gallium(III) antimonide (GaSb), ruthenium dopant on a gallium site (Ru_Ga) by r²SCAN+rVV10 with HSE06 band edges (remark: an unsure finite-size correction; spin-orbit coupling matters here, and is left out; less sure for a partly filled d or f shell; a charge may not be stable; not converged with the cell's size) -> E(-/0) - E_VBM 0.81 eV, E_CBM - E(-/0) 0.07 eV
diamond cubic Si (space group Fd-3m), Rh on Si's site, in its lowest form at each charge by r2SCAN meta-GGA -> E(0/+) - E_VBM 0.44 eV, pressure dependence of the (+1/0) level above EV, d(ET − EV)/dP -3 meV/GPa, pressure derivative of the (+1/0) level depth below the conduction-band minimum -14 meV/GPa [measured: Si (Fd-3m): defect level below the conduction band = 0.58 eV (for Rh, donor, substitutional, DLTS)]
isolated Al adatom on an unsupported 1T-HfSe₂ monolayer by HSE06 hybrid DFT (remark: a shallow level, mostly set by the cell's size; depends on the cell's size; such values missed their lab check) -> E(0/+) - E_VBM 1.12 eV, E_CBM - E(0/+) 0.24 eV, ε(+1/0) vs. vacuum -5.02 eV
tetragonal PbTiO3 (space group P4mm), interstitial C by HSE06 hybrid DFT (remark: a lower state may be missing; the host's gap is unsure; this method missed its lab check) -> E(0/4+) - E_VBM 2.23 eV, E_CBM - E(0/4+) 0.91 eV, E(-/0) - E_VBM 2.26 eV, E_CBM - E(-/0) 0.88 eV, E(2-/-) - E_VBM 2.51 eV, E_CBM - E(2-/-) 0.63 eV
monoclinic zirconium oxide (space group P2₁/c), molybdenum interstitial (Moᵢ) by G₀W₀@r²SCAN + r²SCAN relaxation energies (remark: a lower state may be missing; less sure for a partly filled d or f shell; the host's gap may be too narrow; not converged with the cell's size; not checked against measurements) -> E(0/+) - E_VBM 4.10 eV
4H-carborundum, iron dopant on a silicon site (Fe_Si), energetically preferred configuration in each charge state by r2SCAN meta-GGA (remark: not checked against measurements) -> E(-/0) - E_VBM 0.90 eV, pressure dependence of the (0/-1) level above EV, d(ET − EV)/dP 9 meV/GPa, pressure derivative of the (0/-1) level depth below the conduction-band minimum -7 meV/GPa
interstitial Y in a-SiN:H with 20 at.% H, averaged over the lowest-energy site in each cell by r2SCAN meta-GGA (remark: not checked against measurements; the glass is a bond-switching model; the guest binds to a flaw of the glass in some cells) -> E(0/+) - E_VBM 3.33 eV
B-niobia (space group C2/c), scandium dopant on a niobium site (Sc_Nb) by r²SCAN with HSE06 band edges (remark: less sure for a partly filled d or f shell; the host's gap is unsure) -> E(2-/0) - E_VBM 1.11 eV, E_CBM - E(2-/0) 2.96 eV
alpha-aluminum trifluoride, boron dopant on an aluminum site (B_Al) by DD-RSH-CAM (remark: the host's gap may be too wide) -> E(+/2+) - E_VBM 4.46 eV, E_CBM - E(+/2+) 11.06 eV, E(0/+) - E_VBM 5.19 eV, E_CBM - E(0/+) 10.33 eV, E(-/0) - E_VBM 13.30 eV, E_CBM - E(-/0) 2.21 eV
Cr-for-Mo substitution in a freestanding 2H-phase MoSe₂ monolayer by dielectric-dependent range-separated hybrid r²SCAN (remark: the defect holds the carrier little better than the perfect sheet does; such values missed their lab check) -> E(2-/-) - E_VBM 2.67 eV, E_CBM - E(2-/-) -0.23 eV, ε(-1/-2) vs. vacuum -3.32 eV
low quartz (silicon dioxide), beryllium dopant on a silicon site (Be_Si), total spin moment of 1 μB in the -1 charge state and 0 μB in the -2 charge state by r2SCAN meta-GGA (remark: this method missed its lab check) -> E(2-/-) - E_VBM 2.75 eV, E_CBM - E(2-/-) 3.86 eV
adatom of H on free-standing monolayer WS2 (2H) under 2% biaxial tension by r²SCAN+rVV10 + SOC (remark: the same atoms are lower as another defect; such values missed their lab check) -> E(0/+) - E_VBM 0.86 eV, E_CBM - E(0/+) 0.57 eV, ε(+1/0) vs. vacuum -4.93 eV